Computed values

WC gives Ca3Zn3BiAs2H3 in R3 (remark: doubtful: it includes the strain energy of another functional's geometry) an E_form of -0.59 eV atom⁻¹. DFT (PBEsol) predicts that MgInZr8Ag2 in I4/mmm (remark: doubtful: it relaxed to a cell whose proportions differ from the given one's by over 8%) has an E_form of -0.14 eV atom⁻¹. HSE06 hybrid DFT gives CaLaAuNi in Amm2 (remark: doubtful: it includes the strain energy of another functional's geometry) an E_form of -0.46 eV atom⁻¹. HSE06 hybrid DFT gives orthorhombic Ti3Sn an E_form of -0.31 eV atom⁻¹. AM05 gives BaPdGa3 in I4mm (remark: doubtful: it includes the strain energy of another functional's geometry) an E_form of -0.56 eV atom⁻¹. HSE06 hybrid DFT gives AgNi4Sn in F-43m an E_form of 0.15 eV atom⁻¹. HSE06 hybrid DFT gives Hf3Si3N8 in R-3m an E_form of -1.08 eV atom⁻¹. PET-OMat-S (machine-learned potential) gives MgHfPtZn in F-43m an E_form of -0.65 eV atom⁻¹. MACE-MPA-0 (machine-learned potential) gives Zr2NS in P63/mmc an E_form of -1.66 eV atom⁻¹. BLYP gives MnPt5Fe2 in I4/mmm (remark: not the ground state; doubtful: it includes the strain energy of another functional's geometry) an E_form of -0.20 eV atom⁻¹. r2SCAN meta-GGA gives ZnSnPAs in R3m an E_form of -0.23 eV atom⁻¹. TPSS gives LaPtAl3 in I4mm an E_form of -0.81 eV atom⁻¹.